DFT results

Crystal  Symmetry  Case  Functional  Remark  Calculated smallest direct gap [eV]  expt.
InGaPAs  P3m1  -  PBE+D3  -  0.146  -
CdHgTe$_{2}$  R3m  (11$\bar{2}$0) slab, 4.7 Å thick film  HSE06 hybrid DFT  -  2.246  -
zinc-blende ZnSe  F$\bar{4}$3m  (110) slab, 12.2 Å thick film  AM05  -  1.854  bulk ZnSe (F-43m): band gap = 2.7 eV (bulk)
wurtzite beryllium monoxide  P6$_{3}$mc  -  HSE06@PBE  -  9.507  band gap = 10.6 eV
TlI  Cmcm  sheet, 1 layer  HSE06@PBE  -  3.407  bulk TlI (Cmcm): band gap = 2.79 eV
cadmium(II) selenide  -  (110) surface slab, around 9 Å in thickness  HSE06@PBE  -  2.155  -
SnSSe  P3m1  sheet, 3 layers  HSE06@PBE  -  1.739  -
SnGeBi$_{4}$Se$_{8}$  Cm  two-dimensional (2D) nanosheet, 1L  r²SCAN+D3(BJ)  doubtful: the gap is so narrow that the bands may be crossed or inverted  0.331  -
orthorhombic BaCl2  Pnma  (010) surface, 9.4 Å film  DFT (PBE)  -  5.077  -
2H epsilon-gallium monoselenide  -  two-dimensional (2D) nanosheet, number of layers: 2  PBE+D3(BJ)  -  1.553  bulk GaSe (ε, P-6m2): smallest direct gap = 2.03 eV (single crystal, optical absorption)
SrSnS$_{3}$  Pnma  (010) slab, 7.7 Å thick film  DFT (PBEsol)  -  1.068  -
In$_{5}$GaSe$_{6}$  Cm  -  HSE06@PBE  -  1.047  -